Within PET-OMat-S (machine-learned potential), rock-salt AgCl [Fm-3m] is found to have a longitudinal sound speed in the polycrystalline material of 3.102 km/s, a transverse acoustic velocity vT in polycrystalline form of 1.202 km/s and a θD from elastic constants of 144.8 K. When AgCl (Fm-3m) is measured, the longitudinal speed of sound is 3.132 km/s (rock salt, 293 K, Hill average of single-crystal constants, ultrasonic pulse), the transverse speed of sound is 1.194 km/s (rock salt, 295 K, Hill average of single-crystal elastic constants, ultrasonic pulse) and the Debye temperature is 183 K.